Calculated properties

- Co2CuAl3 in P4/mmm: PBEsol+DMFT largest long-lived d-shell local moment in the paramagnetic state 0.160 Bohr magnetons, maximum equal-time d-shell moment 1.315 Bohr magnetons, quasiparticle mass enhancement 1/Z 1.352
- Ga3AlAs4 in Pmm2, neutral point defect Al_As (next to 2 Al and 2 Ga), 32-atom cell: AM05 (remark: doubtful: the moment doesn't fit the electron count, so bands are partly filled on this k-mesh) theoretical largest gap near EF 0.292 eV, theoretical energy gap between occupied and unoccupied states 0.000 eV [measured: Ga0.75Al0.25As (alloy, F-43m): band gap = 1.81 eV (film, 300 K, direct, reflectivity)]